Relaxed structures from a DFT study of the reaction O-H* + O-GeMe3* → (O)2GeMe2* + CH4 (later ligand exchange; following O-H* + GeMe4 → O-GeMe3* + CH4; the grafted Ge is bonded to one O of the surface) on amorphous SiO2 with 4.1 OH per nm²

They can include metastable forms, forms that only their symmetry keeps from distorting, and reference structures, such as a clean host or a free molecule. Many lattices were held, and may come from another functional. Learned potentials proposed many of the starting structures, and made any amorphous part.

A slab (2 C, 1 Ge, 16 H, 60 O and 29 Si atoms), relaxed in r2SCAN+rVV10 with the first 34 atoms held:
108
Lattice="12.0481 0 0 -0.1842 12.0409 0 0 0 27.5" pbc="T T F"
H 6.495 8.504 6
H 1.397 2.37 6.221
H 5.891 4.253 6.189
H 11.44 11.547 6.236
O 0.269 11.59 6.618
O 0.771 2.226 6.933
O 8.161 3.645 7.092
H 10.634 4.226 7.212
Si 6.606 3.958 7.436
Si 6.571 8.685 7.449
Si 0.771 0.764 7.654
O 7.192 10.182 7.744
H 2.94 4.14 7.884
Si 9.444 3.98 8.027
O 5.941 2.668 8.148
O 7.549 7.546 8.092
O 5.076 8.57 8.086
O 2.237 0.405 8.21
O 6.488 5.182 8.481
O 9.145 0.083 8.704
O 11.695 0.874 8.784
O 9.067 5.368 8.81
O 3.884 10.753 8.875
O 9.703 2.679 8.951
Si 7.654 6.183 8.968
Si 7.948 10.878 9
Si 3.326 0.06 9.346
Si 10.2 1.178 9.301
Si 4.285 9.267 9.312
O 8.806 9.659 9.647
O 2.968 8.441 9.835
O 6.863 11.426 10.101
O 5.329 9.28 10.562
O 2.308 11.819 10.685
Si 3.017 4.299 9.331
O 3.007 5.895 9.465
O 4.471 1.165 9.662
Si 5.365 2.516 9.667
O 4.388 3.751 9.99
O 1.811 3.595 10.159
O 7.326 6.413 10.54
Si 2.847 7.022 10.58
O 6.542 2.617 10.792
O 10.357 1.094 10.902
Si 9.196 9.47 11.214
O 1.408 6.792 11.296
O 10.682 10.007 11.483
O 11.739 3.279 11.558
O 4.134 7.031 11.583
Si 1.308 3.323 11.678
O 9.004 7.957 11.714
Si 7.113 11.493 11.703
O 9.055 3.182 11.766
Si 10.463 2.362 11.915
Si 4.964 8.401 11.912
O 7.978 0.861 12.039
Si 7.621 2.436 11.991
Si 7.659 7.076 11.971
Si 2.018 0.295 12.138
O 8.178 10.358 12.106
O 1.965 1.927 12.223
O 0.335 11.811 12.376
O 6.411 7.997 12.491
O 1.704 4.582 12.654
O 5.866 11.335 12.722
Si 1.184 6.129 12.77
O 3.975 9.266 12.85
Si 11.432 10.587 12.789
O 7.936 6.046 13.185
O 0.262 9.34 13.322
O 2.773 11.64 13.268
O 10.731 1.819 13.404
O 11.726 6.15 13.382
O 7.125 2.778 13.49
O 1.976 7.193 13.728
O 10.367 11.223 13.865
Si 3.383 10.292 13.952
Si 1.18 8.482 14.356
Si 5.962 11.298 14.374
Si 10.293 0.693 14.475
H 8.024 10.415 14.459
Si 8.256 6.492 14.731
O 9.705 7.261 14.701
O 8.756 1.008 14.839
O 6.234 0.752 14.942
Si 7.373 1.892 14.853
Si 11.196 6.646 14.86
O 2.285 9.532 14.882
O 7.152 10.293 14.855
O 4.585 10.694 14.937
H 7.051 8.381 15.122
O 7.135 7.447 15.375
O 0.138 7.835 15.413
O 8.418 5.183 15.683
H 12.008 0.457 15.911
O 11.132 0.844 15.852
O 11.174 5.426 15.91
H 7.511 3.781 15.955
O 7.245 2.852 16.124
Ge 9.739 5.135 16.946
H 10.152 2.654 16.965
H 9.388 7.563 17.529
C 9.888 3.395 17.719
C 9.476 6.647 18.114
H 8.947 3.113 18.191
H 10.681 3.434 18.47
H 8.561 6.507 18.692
H 10.325 6.733 18.795

A slab (2 C, 1 Ge, 16 H, 60 O and 29 Si atoms), relaxed in r2SCAN+rVV10 with the first 34 atoms held:
108
Lattice="12.0481 0 0 -0.1842 12.0409 0 0 0 27.5" pbc="T T F"
H 6.495 8.504 6
H 1.397 2.37 6.221
H 5.891 4.253 6.189
H 11.44 11.547 6.236
O 0.269 11.59 6.618
O 0.771 2.226 6.933
O 8.161 3.645 7.092
H 10.634 4.226 7.212
Si 6.606 3.958 7.436
Si 6.571 8.685 7.449
Si 0.771 0.764 7.654
O 7.192 10.182 7.744
H 2.94 4.14 7.884
Si 9.444 3.98 8.027
O 5.941 2.668 8.148
O 7.549 7.546 8.092
O 5.076 8.57 8.086
O 2.237 0.405 8.21
O 6.488 5.182 8.481
O 9.145 0.083 8.704
O 11.695 0.874 8.784
O 9.067 5.368 8.81
O 3.884 10.753 8.875
O 9.703 2.679 8.951
Si 7.654 6.183 8.968
Si 7.948 10.878 9
Si 3.326 0.06 9.346
Si 10.2 1.178 9.301
Si 4.285 9.267 9.312
O 8.806 9.659 9.647
O 2.968 8.441 9.835
O 6.863 11.426 10.101
O 5.329 9.28 10.562
O 2.308 11.819 10.685
Si 3.017 4.297 9.331
O 3.011 5.893 9.465
O 4.47 1.164 9.66
Si 5.366 2.514 9.666
O 4.386 3.748 9.991
O 1.807 3.597 10.156
O 7.322 6.407 10.542
Si 2.849 7.022 10.578
O 6.544 2.618 10.786
O 10.351 1.09 10.902
Si 9.199 9.472 11.213
O 1.407 6.791 11.29
O 10.687 9.997 11.487
O 11.735 3.277 11.557
O 4.133 7.033 11.585
Si 1.303 3.32 11.674
O 9.009 7.95 11.706
Si 7.11 11.479 11.715
O 9.053 3.175 11.769
Si 10.461 2.354 11.92
Si 4.959 8.407 11.912
Si 7.616 2.433 11.991
Si 7.657 7.09 11.96
Si 2.01 0.294 12.134
O 7.956 0.858 12.059
O 8.178 10.347 12.095
O 1.961 1.926 12.22
O 0.332 11.803 12.362
O 6.408 8 12.487
O 1.704 4.579 12.65
O 5.869 11.299 12.741
Si 1.187 6.126 12.762
Si 11.421 10.591 12.796
O 3.968 9.263 12.854
O 7.933 6.067 13.192
O 0.247 9.34 13.342
O 2.762 11.641 13.267
O 10.733 1.813 13.406
O 11.728 6.142 13.379
O 7.111 2.81 13.481
O 1.974 7.192 13.723
O 10.375 11.239 13.869
Si 3.379 10.3 13.951
Si 1.18 8.482 14.355
Si 5.971 11.304 14.4
Si 10.269 0.693 14.481
Si 8.281 6.504 14.717
O 9.723 7.257 14.712
Si 7.352 1.92 14.845
O 6.22 0.778 14.923
O 8.759 1.096 14.863
Si 11.214 6.634 14.857
O 2.287 9.527 14.883
H 7.223 9.494 14.871
O 4.568 10.711 14.94
O 7.22 10.46 14.959
O 7.156 7.578 15.23
O 0.155 7.812 15.423
O 8.374 5.253 15.749
H 11.98 0.427 15.905
O 11.118 0.846 15.859
O 11.164 5.399 15.895
H 7.457 3.81 15.953
O 7.178 2.888 16.113
H 6.835 7.474 16.129
H 10.112 2.637 16.937
Ge 9.75 5.124 16.953
H 9.534 7.562 17.585
C 9.845 3.369 17.698
H 8.887 3.1 18.141
C 9.559 6.629 18.15
H 10.621 3.378 18.467
H 8.642 6.53 18.734
H 10.409 6.657 18.834

A slab (2 C, 1 Ge, 16 H, 60 O and 29 Si atoms), relaxed in r2SCAN+rVV10 with the first 34 atoms held:
108
Lattice="12.0481 0 0 -0.1842 12.0409 0 0 0 27.5" pbc="T T F"
H 6.495 8.504 6
H 1.397 2.37 6.221
H 5.891 4.253 6.189
H 11.44 11.547 6.236
O 0.269 11.59 6.618
O 0.771 2.226 6.933
O 8.161 3.645 7.092
H 10.634 4.226 7.212
Si 6.606 3.958 7.436
Si 6.571 8.685 7.449
Si 0.771 0.764 7.654
O 7.192 10.182 7.744
H 2.94 4.14 7.884
Si 9.444 3.98 8.027
O 5.941 2.668 8.148
O 7.549 7.546 8.092
O 5.076 8.57 8.086
O 2.237 0.405 8.21
O 6.488 5.182 8.481
O 9.145 0.083 8.704
O 11.695 0.874 8.784
O 9.067 5.368 8.81
O 3.884 10.753 8.875
O 9.703 2.679 8.951
Si 7.654 6.183 8.968
Si 7.948 10.878 9
Si 3.326 0.06 9.346
Si 10.2 1.178 9.301
Si 4.285 9.267 9.312
O 8.806 9.659 9.647
O 2.968 8.441 9.835
O 6.863 11.426 10.101
O 5.329 9.28 10.562
O 2.308 11.819 10.685
Si 3.016 4.299 9.331
O 3.004 5.895 9.467
O 4.47 1.165 9.662
Si 5.365 2.516 9.667
O 4.387 3.751 9.99
O 1.81 3.594 10.159
O 7.325 6.413 10.54
Si 2.846 7.023 10.582
O 6.54 2.617 10.794
O 10.357 1.094 10.902
Si 9.196 9.47 11.214
O 1.407 6.794 11.299
O 10.682 10.006 11.484
O 11.739 3.28 11.558
O 4.134 7.031 11.583
Si 1.307 3.323 11.678
O 9.004 7.957 11.714
Si 7.112 11.493 11.703
O 9.054 3.183 11.765
Si 10.462 2.363 11.914
Si 4.964 8.401 11.912
O 7.977 0.861 12.039
Si 7.621 2.436 11.991
Si 7.659 7.076 11.971
Si 2.017 0.295 12.138
O 8.178 10.358 12.107
O 1.964 1.927 12.224
O 0.334 11.811 12.375
O 6.411 7.997 12.492
O 1.703 4.582 12.654
O 5.866 11.335 12.722
Si 1.183 6.129 12.772
O 3.974 9.266 12.85
Si 11.432 10.586 12.79
O 7.937 6.046 13.183
O 0.262 9.34 13.323
O 2.771 11.64 13.269
O 10.728 1.82 13.403
O 11.726 6.149 13.386
O 7.127 2.777 13.492
O 1.975 7.193 13.731
O 10.367 11.224 13.866
Si 3.381 10.291 13.952
Si 1.179 8.482 14.358
Si 5.962 11.296 14.374
Si 10.294 0.694 14.475
H 8.023 10.412 14.459
Si 8.256 6.489 14.73
O 9.704 7.259 14.703
O 8.758 1.005 14.843
O 6.235 0.749 14.943
Si 7.374 1.889 14.855
Si 11.195 6.646 14.864
O 2.285 9.532 14.883
O 7.15 10.289 14.854
O 4.584 10.693 14.937
H 7.048 8.374 15.125
O 7.133 7.44 15.376
O 0.136 7.836 15.415
O 8.419 5.176 15.678
O 11.138 0.849 15.849
H 12.027 0.49 15.896
O 11.173 5.427 15.915
H 7.506 3.778 15.956
O 7.243 2.848 16.126
Ge 9.735 5.13 16.945
H 10.203 2.659 16.974
H 9.386 7.557 17.54
C 9.887 3.389 17.717
H 8.932 3.084 18.142
C 9.458 6.635 18.118
H 10.642 3.442 18.505
H 8.531 6.495 18.677
H 10.293 6.711 18.817

A slab (2 C, 1 Ge, 16 H, 60 O and 29 Si atoms), relaxed in r2SCAN+rVV10 with the first 34 atoms held:
108
Lattice="12.0481 0 0 -0.1842 12.0409 0 0 0 27.5" pbc="T T F"
H 6.495 8.504 6
H 1.397 2.37 6.221
H 5.891 4.253 6.189
H 11.44 11.547 6.236
O 0.269 11.59 6.618
O 0.771 2.226 6.933
O 8.161 3.645 7.092
H 10.634 4.226 7.212
Si 6.606 3.958 7.436
Si 6.571 8.685 7.449
Si 0.771 0.764 7.654
O 7.192 10.182 7.744
H 2.94 4.14 7.884
Si 9.444 3.98 8.027
O 5.941 2.668 8.148
O 7.549 7.546 8.092
O 5.076 8.57 8.086
O 2.237 0.405 8.21
O 6.488 5.182 8.481
O 9.145 0.083 8.704
O 11.695 0.874 8.784
O 9.067 5.368 8.81
O 3.884 10.753 8.875
O 9.703 2.679 8.951
Si 7.654 6.183 8.968
Si 7.948 10.878 9
Si 3.326 0.06 9.346
Si 10.2 1.178 9.301
Si 4.285 9.267 9.312
O 8.806 9.659 9.647
O 2.968 8.441 9.835
O 6.863 11.426 10.101
O 5.329 9.28 10.562
O 2.308 11.819 10.685
Si 3.017 4.298 9.331
O 3.005 5.894 9.466
O 4.47 1.165 9.662
Si 5.365 2.516 9.667
O 4.388 3.751 9.99
O 1.812 3.594 10.159
O 7.327 6.413 10.54
Si 2.846 7.023 10.581
O 6.541 2.615 10.793
O 10.357 1.094 10.902
Si 9.196 9.47 11.214
O 1.407 6.793 11.297
O 10.682 10.007 11.483
O 11.738 3.28 11.556
O 4.134 7.031 11.583
Si 1.307 3.323 11.678
O 9.004 7.957 11.715
Si 7.112 11.493 11.703
O 9.054 3.182 11.765
Si 10.462 2.363 11.914
Si 4.964 8.401 11.912
O 7.978 0.86 12.041
Si 7.621 2.435 11.992
Si 7.659 7.076 11.972
Si 2.017 0.294 12.138
O 8.177 10.357 12.107
O 1.963 1.927 12.224
O 0.335 11.81 12.377
O 6.411 7.996 12.491
O 1.702 4.582 12.653
O 5.865 11.336 12.721
Si 1.182 6.13 12.771
Si 11.429 10.587 12.791
O 3.975 9.266 12.85
O 7.937 6.047 13.185
O 0.258 9.341 13.327
O 2.772 11.64 13.269
O 10.73 1.821 13.403
O 11.724 6.149 13.383
O 7.126 2.776 13.492
O 1.974 7.194 13.729
O 10.363 11.227 13.863
Si 3.382 10.291 13.953
Si 1.178 8.482 14.359
H 8.017 10.398 14.429
Si 5.963 11.296 14.373
Si 10.294 0.696 14.475
Si 8.256 6.49 14.732
O 9.705 7.259 14.704
O 8.76 1.011 14.845
O 7.153 10.289 14.848
O 6.237 0.749 14.943
Si 7.374 1.891 14.856
Si 11.196 6.644 14.862
O 2.285 9.531 14.883
O 4.584 10.694 14.937
H 7.05 8.377 15.126
O 7.133 7.443 15.377
O 0.138 7.832 15.416
O 8.417 5.179 15.682
O 11.138 0.848 15.85
H -0.004 0.533 15.881
O 11.174 5.422 15.909
H 7.503 3.78 15.957
O 7.239 2.851 16.126
Ge 9.737 5.127 16.944
H 10.157 2.647 16.956
H 9.372 7.549 17.546
C 9.889 3.384 17.71
C 9.471 6.629 18.123
H 8.947 3.099 18.178
H 10.679 3.422 18.465
H 8.563 6.479 18.709
H 10.325 6.716 18.797
